With PET-OMat-S (machine-learned potential), we obtain for TiNi4Al5 (P4/mmm) a G_H of 75.04 GPa, a Young's modulus E in the Hill approximation of 191.9 GPa, a c11 of 201.8 GPa, a c12 of 106.3 GPa, a c13 of 122.8 GPa and a c33 of 193.7 GPa.
Calculations on Y2AgGe (#38) with MACE-MPA-0 (machine-learned potential) yield a G_H of 28.43 GPa, a Young's modulus E in the Hill approximation of 74.05 GPa, a ν_VRH of 0.302, a v_L (polycrystal) of 4.054 km s⁻¹, a v_t (polycrystal) of 2.158 km s⁻¹ and a Debye temperature from elastic constants of 247.6 K.
Calculations on HfMoN (#129) with PET-MAD-S 1.6 (machine-learned potential) yield a G_H of 154.9 GPa, a Young's modulus E in the Hill approximation of 381.2 GPa, a c11 of 432.4 GPa, a c12 of 155.3 GPa, a c13 of 133.9 GPa and a c33 of 411.2 GPa.
With MACE-MPA-0 (machine-learned potential), we obtain for Cs4Cu3Ag (#25) a G_H of 5.47 GPa, a Young's modulus E in the Hill approximation of 14.17 GPa, a highest Gamma-point phonon wavenumber of the calculated cell of 179.5 cm^-1, a ν_VRH of 0.295, a v_L (polycrystal) of 2.151 km s⁻¹ and a v_t (polycrystal) of 1.159 km s⁻¹.
With PET-MAD-S 1.6 (machine-learned potential), we obtain for Ag2YGaSe4 (#82) a G_H of 8.80 GPa, a Young's modulus E in the Hill approximation of 24.93 GPa, a c11 of 55.83 GPa, a c12 of 45.23 GPa, a c13 of 46.89 GPa and a c33 of 61.77 GPa.
Calculations on KInSe2 (#164) with PET-OMAD-S (machine-learned potential) yield a G_H of 19.79 GPa, a Young's modulus E in the Hill approximation of 50.61 GPa, a c11 of 69.98 GPa, a c12 of 29.49 GPa, a c13 of 18.38 GPa and a c33 of 70.71 GPa.
Calculations on AgInSn (#10) with PET-MAD-S 1.6 (machine-learned potential) yield a G_H of 14.44 GPa, a Young's modulus E in the Hill approximation of 39.91 GPa, a ν_VRH of 0.382, a v_L (polycrystal) of 3.038 km s⁻¹, a v_t (polycrystal) of 1.327 km s⁻¹ and a Debye temperature from elastic constants of 156.8 K.
Calculations on Mg4InGaP2N8 (#6) with DFT-PBEsol yield a G_H of 79.73 GPa, a Young's modulus E in the Hill approximation of 204.4 GPa, a ν_VRH of 0.282, a v_L (polycrystal) of 7.983 km s⁻¹ and a v_t (polycrystal) of 4.398 km s⁻¹.
With MACE-MPA-0 (machine-learned potential), we obtain for Sr2Ru4Ge2AsP (#38) a G_H of 47.87 GPa, a Young's modulus E in the Hill approximation of 116.2 GPa, a highest Gamma-point phonon wavenumber of the calculated cell of 330.0 cm^-1, a SrRu2GeP–SrRu2GeAs mixing energy (I4mm endmembers as reference) of -5.849 meV atom⁻¹, a ν_VRH of 0.214 and a v_L (polycrystal) of 4.309 km s⁻¹.
With DFT-PBEsol, we obtain for Rb6Au2IBr3 (#5) a G_H of 5.93 GPa, a Young's modulus E in the Hill approximation of 15.32 GPa, a ν_VRH of 0.291, a v_L (polycrystal) of 2.184 km s⁻¹ and a v_t (polycrystal) of 1.185 km s⁻¹.
With MACE-MPA-0+D3(BJ) (machine-learned potential), we obtain for Cs4KCuO2S (#123) a G_H of 9.34 GPa, a Young's modulus E in the Hill approximation of 24.81 GPa, a c11 of 45.01 GPa, a c12 of 11.11 GPa, a c13 of 12.01 GPa and a c33 of 57.78 GPa.
With SevenNet-l3i5 (machine-learned potential), we obtain for MgYPdAu (F-43m) a G_H of 4.36 GPa, a Young's modulus E in the Hill approximation of 12.85 GPa, a c11 of 98.59 GPa, a c12 of 75.30 GPa, a c44 of 1.93 GPa and a ν_VRH of 0.474.
Calculations on Ga2Al2BiSb3 (#5) with PET-MAD-S 1.6 (machine-learned potential) yield a G_H of 26.56 GPa, a Young's modulus E in the Hill approximation of 67.29 GPa, a highest Gamma-point phonon wavenumber of the calculated cell of 311.1 cm^-1, a GaAlBi2–GaAlSb2 mixing energy (I-42d endmembers as reference) of 3.590 meV atom⁻¹, a ν_VRH of 0.267 and a v_L (polycrystal) of 3.961 km s⁻¹.
Calculations on InGaAl3P5 (#44) with GFN1-xTB (tight binding) yield a G_H of 34.26 GPa, a Young's modulus E in the Hill approximation of 88.52 GPa, a ν_VRH of 0.292, a Vickers hardness (empirical model) of 5.173 GPa, a v_L (polycrystal) of 6.130 km s⁻¹ and a v_t (polycrystal) of 3.323 km s⁻¹.
Calculations on TaWB (Cmcm) with PET-MAD-S 1.6 (machine-learned potential) yield a G_H of 168.1 GPa, a Young's modulus E in the Hill approximation of 408.1 GPa, a ν_VRH of 0.214, a v_L (polycrystal) of 5.345 km s⁻¹, a v_t (polycrystal) of 3.224 km s⁻¹ and a Debye temperature from elastic constants of 453.0 K.
Calculations on CoCuIn2 (Imm2) with MACE-MPA-0 (machine-learned potential) yield a G_H of 36.79 GPa, a Young's modulus E in the Hill approximation of 95.57 GPa, a ν_VRH of 0.299, a v_L (polycrystal) of 3.941 km s⁻¹, a v_t (polycrystal) of 2.111 km s⁻¹ and a Debye temperature from elastic constants of 269.3 K.